Computed values

Q: What does a dielectric-dependent hybrid with spin–orbit coupling give for La0.5Y0.5InO3/Sr0.5Pb0.5HfO3 on a (001) Sr0.5Pb0.5HfO3 substrate (remark: this method failed a lab check: barrier for electrons)?
A: The conduction band step from La0.5Y0.5InO3 to Sr0.5Pb0.5HfO3 is 0.124 eV.

Q: What does a dielectric-dependent hybrid with spin–orbit coupling give for PbZrO3/SrHfO3 on SrHfO3(001) (remark: this method failed a lab check: barrier for electrons)?
A: The conduction band step from PbZrO3 to SrHfO3 is 1.557 eV.

Q: What does HSE06 with spin–orbit coupling give for Al0.3125Ga0.6875As0.875Sb0.125/AlGaAs (Al content 75%) on a (001) Al0.75Ga0.25As substrate?
A: The conduction band step from Al0.3125Ga0.6875As0.875Sb0.125 to Al0.75Ga0.25As is 0.008 eV, the valence band step from Al0.75Ga0.25As to Al0.3125Ga0.6875As0.875Sb0.125 is 0.497 eV, the computed Eg(Al0.3125Ga0.6875As0.875Sb0.125) is 1.471 eV and the computed Eg(Al0.75Ga0.25As) is 1.976 eV.

Task: estimate the HSE06 with spin–orbit coupling result for InGaAs (In content 31.25%)/InAlAs (In content 12.5%) on a (001) GaP0.5Sb0.5 substrate.
Answer: conduction band step from In0.3125Ga0.6875As to In0.125Al0.875As 0.610 eV, valence band step from In0.125Al0.875As to In0.3125Ga0.6875As 0.453 eV, computed Eg(In0.3125Ga0.6875As) 0.803 eV and computed Eg(In0.125Al0.875As) 1.866 eV

Q: What does HSE06 with spin–orbit coupling give for AlAs0.3125P0.6875/GaAs0.9375P0.0625 on GaAs(001)?
A: The conduction band step from AlAs0.3125P0.6875 to GaAs0.9375P0.0625 is 0.252 eV, the valence band step from GaAs0.9375P0.0625 to AlAs0.3125P0.6875 is -0.778 eV, the computed Eg(AlAs0.3125P0.6875) is 1.880 eV and the computed Eg(GaAs0.9375P0.0625) is 1.354 eV.

Task: estimate the HSE06 with spin–orbit coupling result for In0.0625Al0.75Ga0.1875N/GaN on a (0001) GaN substrate.
Answer: conduction band step from In0.0625Al0.75Ga0.1875N to GaN -0.698 eV, computed Eg(In0.0625Al0.75Ga0.1875N) 4.361 eV and computed Eg(GaN) 3.223 eV

Task: estimate the HSE06 with spin–orbit coupling result for In0.0625Al0.625Ga0.3125As0.8125P0.1875/In0.125Al0.0625Ga0.8125As on GaAs(001).
Answer: conduction band step from In0.0625Al0.625Ga0.3125As0.8125P0.1875 to In0.125Al0.0625Ga0.8125As -0.305 eV, valence band step from In0.125Al0.0625Ga0.8125As to In0.0625Al0.625Ga0.3125As0.8125P0.1875 -0.460 eV, computed Eg(In0.0625Al0.625Ga0.3125As0.8125P0.1875) 1.952 eV and computed Eg(In0.125Al0.0625Ga0.8125As) 1.188 eV

Task: estimate the a dielectric-dependent hybrid with spin–orbit coupling result for KNbO3/Sr0.5Pb0.5HfO3 on a (001) KNbO3 substrate (remark: this method failed a lab check: barrier for electrons).
Answer: conduction band step from KNbO3 to Sr0.5Pb0.5HfO3 1.723 eV

Q: What does HSE06 with spin–orbit coupling give for In0.9375Ga0.0625As0.1875P0.8125/In0.6875Al0.3125As0.6875P0.3125 on InP(001)?
A: The conduction band step from In0.9375Ga0.0625As0.1875P0.8125 to In0.6875Al0.3125As0.6875P0.3125 is 0.185 eV, the valence band step from In0.6875Al0.3125As0.6875P0.3125 to In0.9375Ga0.0625As0.1875P0.8125 is -0.069 eV, the computed Eg(In0.9375Ga0.0625As0.1875P0.8125) is 1.192 eV and the computed Eg(In0.6875Al0.3125As0.6875P0.3125) is 1.308 eV.

Q: What does HSE06 with spin–orbit coupling give for MgS/AlPSb (Sb content 31.25%) on a (110) GaAs substrate (remark: this method failed a lab check: barrier for electrons)?
A: The conduction band step from MgS to AlP0.6875Sb0.3125 is -0.388 eV.

Q: What does HSE06 with spin–orbit coupling give for AlAsP (P content 81.25%)/InGaAs (In content 37.5%) on a (001) GaAs substrate?
A: The conduction band step from AlAs0.1875P0.8125 to In0.375Ga0.625As is -0.066 eV, the valence band step from In0.375Ga0.625As to AlAs0.1875P0.8125 is -0.965 eV, the computed Eg(AlAs0.1875P0.8125) is 1.854 eV and the computed Eg(In0.375Ga0.625As) is 0.823 eV.

Task: estimate the HSE06 with spin–orbit coupling result for In0.625Ga0.375As0.25P0.75/In0.125Ga0.875As on In0.625Ga0.375P(001).
Answer: conduction band step from In0.625Ga0.375As0.25P0.75 to In0.125Ga0.875As -0.083 eV, valence band step from In0.125Ga0.875As to In0.625Ga0.375As0.25P0.75 -0.289 eV, computed Eg(In0.625Ga0.375As0.25P0.75) 1.400 eV and computed Eg(In0.125Ga0.875As) 1.028 eV

Task: estimate the a dielectric-dependent hybrid with spin–orbit coupling result for LaSc0.75Lu0.25O3/SrZrO3 on SrZrO3(001) (remark: this method failed a lab check: barrier for electrons).
Answer: conduction band step from LaSc0.75Lu0.25O3 to SrZrO3 -0.836 eV

Q: What does HSE06 with spin–orbit coupling give for Ge0.9375Sn0.0625/Hg0.375Zn0.625S on Ge(110) (remark: this method failed a lab check: barrier for electrons)?
A: The conduction band step from Ge0.9375Sn0.0625 to Hg0.375Zn0.625S is -0.346 eV.

Task: estimate the HSE06 with spin–orbit coupling result for InGaP (In content 43.75%)/AlGaAs (Al content 50%) on a (001) GaAs substrate.
Answer: conduction band step from In0.4375Ga0.5625P to Al0.5Ga0.5As 0.187 eV, valence band step from Al0.5Ga0.5As to In0.4375Ga0.5625P -0.185 eV, computed Eg(In0.4375Ga0.5625P) 1.955 eV and computed Eg(Al0.5Ga0.5As) 1.956 eV

Task: estimate the HSE06 with spin–orbit coupling result for GaP/AlPSb (Sb content 12.5%) on a (110) GaP substrate.
Answer: conduction band step from GaP to AlP0.875Sb0.125 -0.710 eV, valence band step from AlP0.875Sb0.125 to GaP -0.062 eV, computed Eg(GaP) 2.218 eV and computed Eg(AlP0.875Sb0.125) 1.446 eV